Computed values

According to DFT-r2SCAN, samarium silver arsenide (SmAgAs2) (Pnma, No. 62) has a nearest-neighbour spacing d(As–As) of 2.58 Å, an Ag–As nearest-neighbor distance of 2.77 Å and a Sm–As nearest-neighbor distance of 2.99 Å.
At the DFT-r2SCAN level, iridium sulfide (Ir2S3) (R-3c, No. 167) shows an Ir–S nearest-neighbor distance of 2.35 Å.
According to DFT-r2SCAN, the V-Pd-Ga compound VPd12Ga3 (P4/mmm, No. 123) has a Pd–Ga nearest-neighbor distance of 2.69 Å, a nearest-neighbour spacing d(Pd–Pd) of 2.71 Å and a V–Pd nearest-neighbor distance of 2.71 Å.
At the DFT-r2SCAN level, the Ti-Ru-Ga compound TiRu3Ga2 (P4/mmm, No. 123) shows a Ru–Ga nearest-neighbor distance of 2.61 Å and a Ti–Ru nearest-neighbor distance of 2.63 Å.
At the DFT-r2SCAN level, the Sr-Pd-Pt-In compound SrPdPtIn (R3m, No. 160) shows a Pt–In nearest-neighbor distance of 2.71 Å, a Pd–In nearest-neighbor distance of 2.72 Å and a Sr–Pd nearest-neighbor distance of 3.07 Å.
At the DFT-r2SCAN level, the Nb-Ni compound NbNi2 (I4/mmm, No. 139) shows a nearest-neighbour spacing d(Ni–Ni) of 2.58 Å and a Nb–Ni nearest-neighbor distance of 2.59 Å.
According to DFT-r2SCAN, the Mg-Au-Ga compound Mg4AuGa (R-3m, No. 166) has a Mg–Au nearest-neighbor distance of 2.77 Å and a Mg–Ga nearest-neighbor distance of 2.78 Å.
At the DFT-r2SCAN level, La3Zn2Al7 (R-3m) shows a Zn–Al nearest-neighbor distance of 2.65 Å, a nearest-neighbour spacing d(Al–Al) of 2.80 Å, a La–Al nearest-neighbor distance of 3.28 Å and a La–Zn nearest-neighbor distance of 3.29 Å.